First-principles data

With DFT (r2SCAN), we obtain for the (10-11) surface of SrZn5 in P6/mmm (ending in Zn over Zn and Zn and, on the other side, ending in SrZn2 over Zn) a mean surface energy of 1.04 J/m² and a mean tensile surface stress averaged over directions of 1.0 N/m.

With DFT (r2SCAN), we obtain for the (2 0 -3) surface plane of NaCu2(SeO4)2(OH)2 in C2/m (terminated by OH (out of O5H), with 4 O (out of O5H) and Se beneath) a mean surface energy of 0.26 J/m², an empty surface states below conduction bottom of 0.20 eV and a mean tensile surface stress averaged over directions of 0.4 N/m.

Calculations on the (0 0 1) surface plane of MgAl2TeSe3 in P1 (terminated by half a layer of Al, with Te beneath and, on the other side, terminated by half a layer of Al, with 2 Se beneath) with r2SCAN+rVV10 yield a mean surface energy of 0.71 J/m², a filled surface states above valence top of 0.53 eV, an empty surface states below conduction bottom of 0.43 eV and a mean tensile surface stress averaged over directions of 0.6 N/m.

Calculations on the (0001) surface plane of Sr3Ag2 in R-3 (Sr-terminated, with 3 Sr beneath and, on the other side, terminated by 3 Sr, with 3 Ag beneath) with DFT (r2SCAN) yield a mean surface energy of 0.50 J/m² and a mean tensile surface stress averaged over directions of 0.4 N/m.

Calculations on the (10-10) surface of YV6Sn6 in P6/mmm (ending in 2 Sn over 4 V and, on the other side, ending in YV2Sn2 over 2 Sn) with DFT (r2SCAN) yield a mean surface energy of 1.59 J/m² and a mean tensile surface stress averaged over directions of 0.6 N/m.

With DFT (r2SCAN), we obtain for the (1 0 0) surface plane of LiCaSi2 in Pnma (terminated by 2 Li, with Ca beneath and, on the other side, Ca-terminated, with Si beneath) a mean surface energy of 0.93 J/m² and a mean tensile surface stress averaged over directions of -0.3 N/m.

Calculations on the (001) surface of BeCdSn2As4 in I-4 (ending in half a plane of CdSn over 2 As) with r2SCAN+rVV10 yield a mean surface energy of 0.99 J/m², an empty surface states below conduction bottom of 0.22 eV and a mean tensile surface stress averaged over directions of 1.6 N/m.

With DFT (r2SCAN), we obtain for the (0001) surface of Zr6ON in R32 (ending in 3 Zr over O, 3 Zr and N and, on the other side, ending in O over 3 Zr and N) a mean surface energy of 1.92 J/m² and a mean tensile surface stress averaged over directions of 0.7 N/m.

With DFT (r2SCAN), we obtain for the (1 0 0) surface plane of ordered Na5.5Li2.5Ba7N3 in F-43m (Ba-terminated, with N beneath and, on the other side, terminated by 2 Na, with 2 Li, Ba, 4 Na and 2 Li beneath) a mean surface energy of 0.28 J/m² and a mean tensile surface stress averaged over directions of 0.1 N/m.

With DFT (r2SCAN), we obtain for the (1 0 -1) surface plane of Hf2TiPd4As4 in Pm (As-terminated, with Pd beneath and, on the other side, Pd-terminated, with Pd, As, Pd and Ti beneath) a mean surface energy of 1.21 J/m² and a mean tensile surface stress averaged over directions of 0.7 N/m.

With DFT (r2SCAN), we obtain for the (1 1 1) surface plane of TiFe4Sn in F-43m (Sn-terminated, with Fe beneath and, on the other side, terminated by 3 Fe, with Ti beneath) a mean surface energy of 1.80 J/m² and a mean tensile surface stress averaged over directions of 1.2 N/m.

Calculations on the (11-20) surface plane of Y3IrCu2Al3 in P-62m (Al-terminated, with 2 Y beneath and, on the other side, terminated by 2 Al, with IrCu2 beneath) with DFT (r2SCAN) yield a mean surface energy of 1.38 J/m² and a mean tensile surface stress averaged over directions of 0.4 N/m.

Calculations on the (0 0 1) surface plane of Ag2ZnF5 in Cc (F-terminated, with Zn beneath and, on the other side, Ag-terminated, with F beneath) with DFT (r2SCAN) yield a mean surface energy of 0.40 J/m² and a mean tensile surface stress averaged over directions of 0.0 N/m.

With DFT (r2SCAN), we obtain for the (10-11) surface plane of TaNiP8 in P-31c (terminated by 2 P, with P beneath and, on the other side, terminated by 3 P, with P beneath) a mean surface energy of 1.24 J/m² and a mean tensile surface stress averaged over directions of 1.3 N/m.

Calculations on the (01-120) surface plane of CdGa4P4S in R3m (S-terminated, with CdGa4P4 beneath and, on the other side, CdGa4P4-terminated, with S beneath) with DFT (r2SCAN) yield a mean surface energy of 0.81 J/m², an empty surface states below conduction bottom of 0.57 eV and a mean tensile surface stress averaged over directions of 0.4 N/m.

Calculations on the (041) surface of AuTaTe5 in Cmcm (ending in Te (out of TaTe) over Te, Au, Te, Te, Ta (out of TaTe) and AuTe2 and, on the other side, ending in Te (out of TaTe) over Te, Te, Te, Ta (out of TaTe) and AuTe2) with r2SCAN+rVV10 yield a mean surface energy of 0.30 J/m² and a mean tensile surface stress averaged over directions of 0.1 N/m.

Calculations on the (001) surface of Hf2ZrAl in P4/mmm (ending in ZrAl over 2 Hf and, on the other side, ending in 2 Hf over ZrAl) with DFT (r2SCAN) yield a mean surface energy of 1.90 J/m² and a mean tensile surface stress averaged over directions of 1.9 N/m.

Calculations on the (10-10) surface plane of InTaSe2 in P-6m2 (InSe2-terminated, with Ta beneath and, on the other side, Ta-terminated, with InSe2 beneath) with DFT (r2SCAN) yield a mean surface energy of 0.71 J/m² and a mean tensile surface stress averaged over directions of 1.0 N/m.

Calculations on the (0 1 0) surface plane of β-TiCu3 (terminated by 2 Cu, with TiCu beneath and, on the other side, TiCu-terminated, with 2 Cu beneath) with DFT (r2SCAN) yield a mean surface energy of 2.10 J/m² and a mean tensile surface stress averaged over directions of 1.1 N/m.

Calculations on the (10-11) surface plane of ordered HgTe0.8S0.2 in R3m (terminated by half a layer of Hg, with Te, Hg and Te beneath and, on the other side, terminated by half a layer of Hg, with Te, Hg and S beneath) with r2SCAN+rVV10 yield a mean surface energy of 0.32 J/m² and a mean tensile surface stress averaged over directions of 0.1 N/m.

Calculations on the (001) surface of Sc6Se2S3 in C2/m (ending in 2 Se over 3 Sc and, on the other side, ending in 3 Sc over 3 S) with DFT (r2SCAN) yield a mean surface energy of 1.20 J/m² and a mean tensile surface stress averaged over directions of 1.1 N/m.

With DFT (r2SCAN), we obtain for the (0 0 1) surface plane of YCoNiSi2 in I-4m2 (Si-terminated, with CoNi beneath and, on the other side, Y-terminated, with Si beneath) a mean surface energy of 1.86 J/m² and a mean tensile surface stress averaged over directions of 0.6 N/m.

Calculations on the (10-11) surface of SnGe in P63mc (ending in half a plane of Sn over Sn and Ge and, on the other side, ending in half a plane of Sn over Ge) with DFT (r2SCAN) yield a mean surface energy of 0.90 J/m² and a mean tensile surface stress averaged over directions of 0.9 N/m.

With DFT (r2SCAN), we obtain for the (1 0 0) surface plane of Ca3Au3In in Pnma (Ca-terminated, with In beneath and, on the other side, Ca-terminated, with Ca and Au beneath) a mean surface energy of 0.83 J/m² and a mean tensile surface stress averaged over directions of 0.8 N/m.